First-principles data

compound, space group, theory, remark, enthalpy of formation [eV/atom]
SrSb4O6Br2, "I4/mmm, no. 139", DFT (PBEsol), doubtful: it includes the strain energy of another functional's geometry, -1.38
AgCa2GaTe4, "I-42m, no. 121", DFT (r2SCAN), -, -0.93